Computed values

bare NiSi (010) substrate (Pnma axes, b < a, c), surface Si atom (bonded to 4 Ni and Si, and to O of the adsorbate; 0.1 Å above the adsorbate-free surface's top heavy atom; one of 2 alike) beside intact adsorbed Ti(OiPr)4, adsorbed at a surface density of 0.44 × 10¹⁴ per cm² / r2SCAN+rVV10 (remark: the thin slab distorts; the surface is metastable, as it has a lower form; partly dissociated, with a bond stretched by over 18%) / shortest Si–Ni bond 2.27 Å / d_max(Si–Ni) 2.41 Å / silicon–silicon bond length 2.46 Å / surface–adsorbate Si–O bond length 1.76 Å